DFT results

Within r²SCAN, the (100) surface of CoPt2Ni (space group I4/mmm) (3.8 Å film) is found to have an electron work function of 5.2 eV.